DD-r2SCANH with spin-orbit coupling gives La₂O₂Se (lanthanum oxyselenide) in I4/mmm, No. 139 a lowest direct band-to-band transition energy minus band gap in DD-r2SCANH of 0.10 eV.

HSE gives ScRbTe₄ in P4/nbm, No. 125 a calculated direct band gap of 1.19 eV and a calculated band gap with SOC of 0.35 eV.